Calculated properties

DFT (r2SCAN) predicts that Ti5Rh4Ru [P4/mmm, tetragonal] has a volume of 14.7 Å³/atom.
AM05 predicts that AlAg7 [Fm-3m, cubic] has a formation energy of -0.05 eV/atom.
DFT (r2SCAN) gives SnZnCa [P63mc, hexagonal] (at 1 GPa) (remark: without LO-TO splitting) a highest zone-center phonon of 230 cm-1.
WC gives Zn2Na2PAs [P-6m2, hexagonal] an electron effective mass of 0.08 m_e.